1. AgSb3 in Pm-3m: PBE+D3 (remark: doubtful: the k-mesh, or the interpolation on it, may be too coarse) DOS near EF (about ±0.2 eV) 0.576 states/eV per atom, ⟨vF⟩ 7.369 10⁵ m/s
2. WTiSe₂Te₂ in P3m1: DFT-LDA DOS near EF (about ±0.2 eV) 0.436 states/eV per atom